DFT results

[hybrid DFT (HSE06)] low quartz (SiO₂), Au interstitial, charge 0, spin 1/2, about C1 symmetry, nucleus: O with 2 Si at 1.62 to 1.63 Å, 2.65 Å from the atom with the most spin (remark: this charge is never the stable one): net p spin on the atom (in its PAW sphere) = 0.010 electrons
[hybrid DFT (HSE06)] corundum (Al₂O₃), defect pair of substitutional C on the Al site and substitutional N on the O site, charge +1, spin 1/2, about C1 symmetry, nucleus: O with 4 Al at 1.84 to 2.03 Å, 2.79 Å from the atom with the most spin (remark: this charge is never the stable one): net p spin on the atom (in its PAW sphere) = 0.018 electrons